Crystal, Space group, System, Theory, Remark, Result
defect complex of an oxygen vacancy and an added nitrogen atom near the a-HfO₂/a-In₂O₃ heterointerface, -, distance from interface 1 into the amorphous HfO₂: 5.4 Å, HSE06, one site in one model; shallow levels aren't counted; the passivant doesn't stay bonded at the defect; the defect moves or rebonds away from this site; a nearby site is lower; a lower state of another sort isn't counted; includes a wider rearrangement of the stack; a more oxidized form may be more stable, stable charge state at the a-In₂O₃ VBM 5 e
amorphous ternary oxide containing indium and zinc in a mole ratio of 5 to 1, -, "O atom (neighbours In at 2.14 Å (which has 6 O), In at 2.19 Å (6 O), In at 2.21 Å (6 O), In at 2.24 Å (4 O); 2.81 Å from the defect) at an O vacancy with one H 2.5 Å away (charge 0; as H on metal; the missing O was bonded to 3 In and 1 Zn; the metals nearest to the vacant site are In at 2.0 Å, In at 2.4 Å, In at 2.5 Å, In at 2.5 Å and Zn at 3.7 Å)", LAK on r²SCAN geometries, not checked against measurements; a learned potential made the glass; it may ionize in a larger cell; this form is never the stable one in HSE06, isotropic ¹⁷O hyperfine constant a_iso -66.0 MHz; principal value of A(¹⁷O) with the smallest magnitude -55.8 MHz; ¹⁷O hyperfine coupling A_yy (intermediate-magnitude principal value) -56.0 MHz; ¹⁷O hyperfine principal value (largest in magnitude) -86.4 MHz
InSb (F-43m) with S on 1.56% of the Sb sites (2.3×10²⁰ cm⁻³), -, "periodic array of neutral dopants, at the undoped r2SCAN+rVV10 lattice, no spin-orbit coupling", r²SCAN, the same calculation in HSE06 missed its lab check, "computed bandgap shift upon doping, measured between the host-like band edges -0.101 eV"
the reaction Ru(hfac)2(CO)2* → Ru(hfac)(CO)2* + hfac* on Ru(0001) precovered with 3.8 NH per nm², -, "1.59 nm² cell, hfac: hexafluoroacetylacetonate", RPBE//rev-vdW-DF2, the clean surface was searched harder than the layer; DFT didn't follow the whole path; the clean surface's value is doubtful; it binds differently on the clean surface, ΔE_TS relative to the clean surface (gas-phase reference for both) 0.71 eV
"loss of one O atom from adsorbed CO₂ to the Rh(100) surface, leaving CO* and O*", -, -, r²SCAN+rVV10//rev-vdW-DF2, the same calculation in rev-vdW-DF2 missed its lab check, activation energy (E_a) relative to the adsorbed reactant state 0.40 eV; transition-state energy relative to the gas-phase reactant -0.35 eV
"lone W adatom on the Mg-alloyed Cu(111) surface, with Mg in 25% of top-layer sites", -, -, r²SCAN+rVV10 in VASP, not checked against measurements; functionals disagree on its spin; the added element's arrangement is assumed, activation energy for adatom hopping along the easiest direction 0.866 eV
surface reaction HCOOH(ads) + Br(ads) → HCOO(ads) + HBr(ads) on Mo(321) bearing 6.3 preadsorbed Br per nm², -, A = 1.11 nm², optB88-vdW//rev-vdW-DF2, not checked against measurements, reaction energy with each species adsorbed separately 0.84 eV
amorphous In-Ga-Zn oxide (In:Ga:Zn = 1:1:2), -, "O atom (bonded to 1 In, 1 Ga and 1 Zn; 3.33 Å from the defect) at an O vacancy holding one H (charge -1; as H on metal; the missing O was bonded to 1 Ga and 2 Zn; nearest metals Zn at 1.6 Å, Ga at 1.7 Å, Zn at 2.1 Å, Zn at 3.2 Å and Ga at 3.3 Å)", r²SCAN, "such values missed their lab check; a learned potential made the glass; it may ionize in a larger cell; metals trap two of the electrons, and in HSE06 such forms are almost never as stable as charge +1; the sign means little, as η is near 1", ¹⁷O NMR quadrupolar coupling parameter C_Q -4.89 MHz; asymmetry parameter η of the electric field gradient tensor 0.92
a-InGaZnO (In:Ga:Zn = 1:2:1), -, "Ga atom (neighbours O at 1.85, 1.89, 1.92, 2.03 and 2.30 Å; nearest metal Ga at 2.92 Å), pristine structure from quench run 8", r²SCAN, not checked against measurements; a learned potential made the glass, initial-state chemical shift of the Ga 1s binding energy from its mean in the defect-free film 0.35 eV
argutite (germania), -, "point defect Zn_{Ge}, charge -1, spin 1/2, about D2h symmetry, nucleus: O with 3 Ge at 1.87 to 1.91 Å, 4.43 Å from the atom with the most spin, mean of 8 alike", r²SCAN on HSE06 geometries, in a test radical the isotropic part was over 25% off the all-electron value, ¹⁷O A_iso -2.45 MHz; A_dip(¹⁷O) (A∥ = A_iso + 2A_dip) -3.07 MHz
isolated h-BN monolayer, -, "one impact of a neutral 5 eV F atom, incident along the normal, on a line that passes 0.71 Å from B at the top and 0.73 Å from N at the top, slab at 0 K", r²SCAN+rVV10 on r²SCAN geometries, "not checked against measurements; one trajectory, not a mean", "irreversible energy change: relaxed slab with the F and all ejecta at rest, over the untouched slab and the free projectile -1.46 eV"
the reactant complex of the gas-phase protolysis Sc(Me-amd)Cp2 + CH3OH → Sc(CH3O)Cp2 + HMe-amd, -, "singlet; HMe-amd: N,N'-dimethylacetamidine, Me-amd: N,N'-dimethylacetamidinate", r²SCAN-D4//ωB97X-D3(BJ), not checked against measurements, enthalpy relative to the separated reactants at 298 K -26.8 kJ mol⁻¹
H interstitial near where Al₂SiO₅ meets the (0001) face of GaN, -, "2.4 Å into the GaN from interface 2, the N face, (000-1), of GaN against Al2SiO5, bonded to 1 Ga + 1 N at charge +1, bonded to 2 Ga at charge -1", HISS, one site in one model; one charge is only metastable; the same calculation in HSE06 missed its lab check, Fermi level position above the GaN VBM where the stable charge state changes between +1 and 0 5.29 eV
beta-gallium(III) oxide, -, "point defect S_{O}, charge +3, spin 1/2, on the O site with 3 Ga at a mean 1.91 Å, about C1 symmetry, nucleus: O with 3 Ga at 1.85 to 1.97 Å, 2.82 Å from the atom with the most spin", DD-PBE0 on HSE06 geometries, this charge is never the stable one, ¹⁷O A_iso -13.7 MHz; A_dip(¹⁷O) (A∥ = A_iso + 2A_dip) -9.46 MHz; electric quadrupole interaction constant eQV_zz/h of O-17 5.84 MHz; local spin population from Voronoi analysis 0.056 electrons
H interstitial in amorphous In-Sn-O (In:Sn = 9:1), -, "two H–In bonds (1.74 Å, 1.89 Å), first O neighbour of H at 2.30 Å, defect in the -1 charge state", r²SCAN, a learned potential made the glass; this method's wavenumbers just missed their lab check, highest harmonic vibrational frequency of H 1930 cm^-1; Bader charge on H -0.43 e
zircon-type ZrSiO₄, -, "point defect N_{O}, charge +2, spin 1/2, about C1 symmetry, nucleus: Zr with 7 O at 2.02 to 2.45 Å and 1 N at 2.21 Å, 2.21 Å from the atom with the most spin", PBEsol on HSE06 geometries, "a lower, rearranged state exists; the isotropic part lacks core polarization", ⁹¹Zr dipolar hyperfine term T (A∥ = a_iso + 2T) -0.79 MHz
amorphous In-Zn oxide (In:Zn = 1:1), -, "O atom (bonded to 3 In and 1 Zn; 3.17 Å from the defect) at an O vacancy holding two H (charge +2; as one H on metal and a hydroxyl; the missing O was bonded to 3 In and 1 Zn; nearest metals Zn at 1.8 Å, In at 2.2 Å, In at 2.3 Å, In at 2.8 Å and In at 3.0 Å)", r²SCAN, "such values missed their lab check; a learned potential made the glass; the sign means little, as η is near 1", ¹⁷O NMR quadrupolar coupling parameter C_Q 1.95 MHz; asymmetry parameter η of the electric field gradient tensor 0.95
As dangling bond (backed by two Ga and one Al) with S in place of the As near the interface of Al2O3 on As-terminated GaAs(001), -, "in GaAs, 1.0 Å from the lower As-terminated GaAs(001)/Al₂O₃ interface (no. 2)", HSE06, one site in one model, "net spin moment of the cell at charge +1 1 μB; distance from the S atom to its nearest bonded neighbor, Ga, in the +1 charge state 2.277 Å; q_IAO(S), charge state +1 -0.36 e; maximum Hirshfeld spin moment on a single atom (As), charge state +1 0.73 μB"
β-Si3N4(0001) with 6.0 NH2 and 6.0 NH per nm², -, "reaction Ta-N-H* + Ti(NMe2)4 → Ta-N-Ti(NMe2)3* + HNMe2 (next cycle's ligand exchange; following N-H* + TaCl5 → N-TaCl4* + HCl and then N-TaCl4* + NH3 → N-TaCl3(NH2)* + HCl and then N-TaCl3(NH2)* + NH3 → N-TaCl2(NH2)2* + HCl and then N-TaCl2(NH2)2* + NH3 → N-TaCl(NH2)3* + HCl and then N-TaCl(NH2)3* + NH3 → N-Ta(NH2)4* + HCl; the grafted Ta is bonded to one NH of the surface), 1.50 nm² cell", r²SCAN+rVV10, other bonds change too, TS bond length of the new H-N bond 1.30 Å; TS bond length of the new Ti-N bond 2.19 Å; TS bond length of the scissile N-H bond 1.30 Å; TS bond length of the scissile Ti-N bond 2.20 Å; lower bound on the imaginary frequency of the transition state 1282 cm^-1
a shorted capacitor of wurtzite Al0.86B0.14N (0001) between Ta-ended TaN(111) electrodes, -, "8 cation planes thick, ordered alloy with zigzag chains of the rarer cation, rock-salt TaN strained to fit the film, single domain", r²SCAN+rVV10, not checked against measurements, mean out-of-plane polar cation–anion off-centring in the bulk material 0.56 Å
one Pb atom on a free-standing 1H-MoTe₂ monolayer with a top-bottom Te vacancy pair at the closest possible separation, -, saddle-point geometry for through-sheet diffusion, r²SCAN+rVV10, -, "vertical distance from the sheet midplane 1.79 Å; Bader charge on the Pb atom 0.00 e; Hirshfeld atomic spin moment, Pb 0.05 μB; M_tot 0.0 μB; shortest Pb–Mo distance d_min 2.78 Å; energy penalty for distorting the sheet 2.06 eV"
short-circuited Pt(001)/BaTiO₃(001)/Pt(001) capacitor with a tetragonal P4mm film, -, "17 cation monolayers, BaO terminal planes, fcc Pt electrodes at the film's in-plane lattice, atomically sharp monodomain model, top-interface terminating cations all swapped for Pb", PBEsol on r²SCAN+rVV10 geometries, "not checked against measurements; such voltages were far off in lab checks, mostly with the wrong sign", "built-in bias V_bi (TE minus BE electron barrier, D = 0) -0.17 V"
a-InGaZnO (In:Ga:Zn = 3:2:1), -, "In atom (neighbours O at 2.13, 2.17, 2.17 and 2.22 Å; H at 1.79 Å; nearest metal In at 3.25 Å; 1.79 Å from the defect) at an O vacancy holding one H (charge -1; as H on metal; the missing O was bonded to 2 In, 1 Ga and 1 Zn; nearest metals Ga at 2.1 Å, In at 2.1 Å, Zn at 2.5 Å, In at 2.5 Å and In at 3.6 Å)", r²SCAN ΔSCF, "not checked against measurements; a learned potential made the glass; metals trap two of the electrons, and in HSE06 such forms are almost never as stable as charge +1; includes a lasting rearrangement of the glass; without the cell's charged background, about 0.2 eV higher per unit of positive charge", In 3d XPS binding energy shift vs. the mean over In atoms in the defect-free film -0.25 eV
α-quartz SiO2, P3221, "Tc on Si's site, charge 0, spin 1/2, about C2 symmetry, nucleus: Si with 4 O at 1.61 to 1.62 Å, 3.16 Å from the atom with the most spin, mean of 2 alike", HSE06, the ground state is unsure; the isotropic part lacks core polarization, ²⁹Si principal hyperfine coupling constant (smallest in magnitude) -17.3 MHz; ²⁹Si principal hyperfine coupling constant (intermediate in magnitude) -17.5 MHz; ²⁹Si A-tensor eigenvalue of greatest magnitude -22.6 MHz